{"compound": "Ba₂Bi₂Mg", "space_group": "Cmc2₁", "method": "HSEsol", "computed direct band gap [eV]": 0.869}
{"compound": "BaMg₂S₃(010) surface", "space_group": "Immm", "system": "12.9 Å thick film", "method": "DFT-HSE06", "computed direct band gap [eV]": 2.789}